Simulation summary

* orthorhombic Zr2VW3Si3 (Amm2): r²SCAN average bond length from V to its 11 closest atoms 2.809 angstrom